Compound & System & Functional & Effective barrier for the overall process, ZPE not included [eV] \\
\hline
migration of the H atom deeper into Rh at its (111) surface & 1.8 H atoms/nm², from its most stable site on the surface to that up to 2.15 Å deep & BEEF-vdW on rescaled rev-vdW-DF2 geometries & 0.72 \\